* CdZn4S2Se3 (space group Imm2), -1% biaxial strain in the (100) plane: HSE06 hybrid DFT calculated minimum vertical band gap 2.348 eV, hole conductivity effective mass (directional harmonic mean) 0.354 m_e, strain-induced change in total energy 1.702 meV per atom, average in-plane normal stress (+ tensile, − compressive) -1.197 GPa
* trigonal PbZn<sub>2</sub>SeTe<sub>2</sub> (space group No. 156): LC-ωPBE calculated minimum vertical band gap 6.113 eV
* monoclinic C<sub>6</sub>H<sub>6</sub>S<sub>6</sub> (space group No. 14): PBEsol+D3 calculated minimum vertical band gap 2.265 eV
* monoclinic Au<sub>2</sub>ZnSiS<sub>3</sub>Se (space group No. 8): GW (G₀W₀@HSE06) calculated minimum vertical band gap 2.419 eV, median of the optical transition energies 6.121 eV